{"compound": "Ga2 P1 Sb1", "space_group": "P-4m2", "system": "lattice parameters set to In2PSb values", "method": "MACE-MPA-0 (machine-learned potential)", "bulk elastic modulus [GPa]": 16}
{"compound": "Si3 Sn1", "space_group": "Cmcm", "method": "PET-OMat-S (machine-learned potential)", "bulk elastic modulus [GPa]": 69}
{"compound": "Ga4PAsSb2", "space_group": "P3m1", "method": "GGA-PBEsol", "bulk elastic modulus [GPa]": 60}
{"compound": "Al1 Ga3 In2 Sb6", "space_group": "P3m1", "method": "PET-OMAD-S+D3(BJ) (machine-learned potential)", "bulk elastic modulus [GPa]": 51}
{"compound": "Br3 P1 Sc2", "space_group": "P4/mmm", "method": "GGA-PBE", "bulk elastic modulus [GPa]": 54}
{"compound": "cubic cadmium(II) sulfide", "space_group": "F-43m", "method": "Stillinger-Weber (force field)", "bulk elastic modulus [GPa]": 61, "measured": "CdS (P63mc): bulk modulus = 64.3 GPa"}
{"compound": "Mg1 Se2 Zn1", "space_group": "P3m1", "method": "PBEsol+D3(BJ)", "bulk elastic modulus [GPa]": 55}
{"compound": "Ca1 O6 Sr1 Zr2", "space_group": "Cmmm", "method": "SevenNet-0+D3(BJ) (machine-learned potential)", "bulk elastic modulus [GPa]": 152}
{"compound": "O5 Sn1 W1", "space_group": "Pmm2", "method": "CHGNet 0.3.0 (machine-learned potential)", "remark": "doubtful", "bulk elastic modulus [GPa]": 154}
{"compound": "wurtzite SiGe", "space_group": "P63mc", "method": "GFN1-xTB (tight binding)", "bulk elastic modulus [GPa]": 76}
{"compound": "Heusler LiAg2In", "space_group": "Fm-3m", "method": "GGA-PBEsol", "bulk elastic modulus [GPa]": 77}
{"compound": "Be12 Ta1", "space_group": "I4/mmm", "method": "PET-OMat-S (machine-learned potential)", "bulk elastic modulus [GPa]": 136}
{"compound": "B2 ScAg", "space_group": "Pm-3m", "method": "SevenNet-0 (machine-learned potential)", "bulk elastic modulus [GPa]": 76}
{"compound": "BaBiO2Cl", "space_group": "Cmcm", "system": "on the lattice of PbBiO2Cl", "method": "LDA", "bulk elastic modulus [GPa]": 87}
{"compound": "C2 N3 Nb5", "space_group": "R-3m", "method": "PET-MAD-S 1.6 (machine-learned potential)", "bulk elastic modulus [GPa]": 264}
{"compound": "Ni2CuSn", "space_group": "Pmm2", "method": "MACE-MPA-0 (machine-learned potential)", "bulk elastic modulus [GPa]": 142}